{"formula": "monoclinic Mn3Al4Si2", "sg": "C2, No. 5", "xc": "the RPA on formation and cohesion (on r2SCAN's orbitals)", "cohesive energy in the random-phase approximation [eV per atom]": 3.44}
{"formula": "rhombohedral Tl2NiMn2O6", "sg": "R-3, No. 148", "xc": "r2SCAN+U", "mass density [g/cc]": 6.27, "E_hull (compound itself excluded from the hull) [meV atom⁻¹]": -14}
{"formula": "μ-Mo6Fe7 (10-14)", "xc": "r²SCAN", "specific surface energy [J/m^2]": 2.84}
{"formula": "Sr2Ca2P2O", "sg": "I4/mmm", "xc": "r2SCAN+rVV10", "calculated energy gap [eV]": 1.46}
{"formula": "Mn2SiO4", "sg": "Pnma", "xc": "r2SCAN+U", "mass density [g/cc]": 4.12, "E_hull (compound itself excluded from the hull) [meV atom⁻¹]": -30, "expt.": "density 4.155 g/cm³ (tephroite)"}
{"formula": "trigonal Te (20-21)", "xc": "r2SCAN+rVV10", "specific surface energy [J/m^2]": 0.35}
{"formula": "Cu2MgSnTe4", "sg": "I-42m", "xc": "Slack's formula on r2SCAN+rVV10's elastic constants", "κ_L (Slack, 300 K) [W m-1 K-1]": 1.6}
{"formula": "cubic Rb6MgBr8", "sg": "Fm-3m, No. 225", "xc": "r²SCAN", "B_0 [GPa]": 14}
{"formula": "rhombohedral MgSnF6", "sg": "R-3, No. 148", "xc": "r2SCAN+rVV10", "B_0 [GPa]": 30}
{"formula": "Sm2Ir2Al", "sg": "Immm", "xc": "r²SCAN", "remark": "4f levels left out", "calculated energy gap [eV]": 0.00}
{"formula": "orthorhombic Ti2Co3Pt3", "sg": "Pmmm, No. 47", "xc": "r²SCAN", "E_f [eV per atom]": -0.63}
{"formula": "AlTiNbO6", "sg": "P42nm", "xc": "r²SCAN", "calculated energy gap [eV]": 2.35}
{"formula": "BaCaFe4O7", "sg": "Cc", "case": "double counting: fixed, bands: pbesol, kelvin: 600", "xc": "PBEsol+DMFT at 600 K with a fixed double counting, paramagnetic", "E_g (DMFT, paramagnetic) [eV]": 0.0, "max. long-lived local moment m_z (DMFT, PM phase) [μB]": 4.04, "largest instantaneous local magnetic moment along one axis from DMFT [μB]": 4.10}
{"formula": "cubic Li4ScF7 (110)", "sg": "F-43m, No. 216", "xc": "r²SCAN", "specific surface energy [J/m^2]": 0.50}
{"formula": "orthorhombic CaPtGe", "sg": "Pnma, No. 62", "xc": "r²SCAN", "E_f [eV per atom]": -0.99}
{"formula": "orthorhombic Fe5Ga", "sg": "Cmmm, No. 65", "xc": "r²SCAN", "volume [A^3/atom]": 12.1}
{"formula": "orthorhombic Cs2PtAs2", "sg": "Cmcm, No. 63", "xc": "r²SCAN", "mass density [g/cc]": 5.88, "E_hull (compound itself excluded from the hull) [meV atom⁻¹]": -24, "atomisation energy per atom [eV per atom]": 3.20}
{"formula": "cubic LiZnP (110)", "sg": "F-43m, No. 216", "xc": "r2SCAN+rVV10", "ionization potential (IP) [eV]": 4.17}
{"formula": "cubic CoIn4", "sg": "Im-3m, No. 229", "xc": "r²SCAN", "E_f [eV per atom]": 0.01}
{"formula": "orthorhombic MnSnO4", "sg": "Cmmm, No. 65", "xc": "r2SCAN+U", "remark": "the crystal is unstable", "reaction energy for O2 evolution [eV per molecule]": 0.65}
{"formula": "triclinic CuV2O6", "xc": "r2SCAN+rVV10", "E_f [eV per atom]": -2.16}
{"formula": "monoclinic LiLa(CN2)2", "sg": "P21/m, No. 11", "xc": "r²SCAN", "B_0 [GPa]": 82}
{"formula": "SrLaMgTaO6", "sg": "Pc", "xc": "r²SCAN", "E_f [eV per atom]": -3.40}
{"formula": "tetragonal MgCoGe", "sg": "P4/nmm, No. 129", "xc": "GGA-PBEsol", "mass density [g/cc]": 5.73, "E_hull (compound itself excluded from the hull) [meV atom⁻¹]": -67, "density of states at the Fermi level [per eV per atom]": 0.56}